Calculated properties

Calculations on NbSeCl3 (P2/c) with r2SCAN+rVV10 yield an elastic stiffness constant C46 of -1.0 GPa.
With HSE06, we obtain for double perovskite Ba2CaReO6 (Fm-3m) a calculated band gap of 1.06 eV.